Calculated properties

Within a mean-field microkinetic model on r2SCAN+rVV10//rev-vdW-DF2 (worse than guessing on published processes), thermal ALD of HfN on Hf/N-terminated HfN(100) from Hf(N(CH3)2)4, then NH3 (doses: 10 Pa for 2 s then 100 Pa for 10 s, with 5 s purges) (remark: this model missed its lab check; the model lacks some of a nitride's states, so a lack of growth may be false; growth from the precursor alone may be false; the model has no sink for the precursor's carbon, so any that stays limits growth; saturation is unsure, as dense layers rebuild the surface; no growth of HfN, with solid C favoured; that may be false, as this functional puts deposition too far uphill) is found to have a net GPC (Hf, 300 °C) of 0.094 atoms/nm² and a net GPC (N, 300 °C) of 0.12 atoms/nm².
Within a mean-field microkinetic model on RPBE//rev-vdW-DF2 (worse than guessing on published processes), HfF4/SiCl4/H2 thermal ALD of HfSi on the Si-terminated HfSi(210) surface (axes b < c < a) (doses: 10 Pa for 2 s then 100 Pa for 10 s then 100 Pa for 10 s, with 5 s purges) (remark: this model missed its lab check; some by-products' volatility is assumed; no growth of HfSi; that may be false, as this functional puts deposition too far uphill) is found to have a net GPC (Hf, 400 °C) of 0.00 atoms/nm² and a net GPC (Si, 400 °C) of 0.00 atoms/nm².